Simulation summary

Formula; Case; Method; Remark; Result
polar Pca2₁ phase of Hf0.5Zr0.5O2 with 12.5 cat.% Ga and compensating vacancies on 3.12% of O sites; (001) film at 0% biaxial strain, one quasi-random Hf14Zr14Ga4O62 cell; PBEsol; not checked against measurements; theoretical bandgap energy (counting any defect levels) 3.78 eV
rutile-type TiO2 with 2 substitutional Al on the Ti sublattice and 1 vacancy on the O sublattice per 16-formula-unit cell; lowest arrangement found, (101) film at +2% biaxial strain, space group P1; r2SCAN+rVV10; "not checked against measurements; the rutile cell can't hold a distortion that may lower it; for one orientation of the dopants"; theoretical bandgap energy 2.40 eV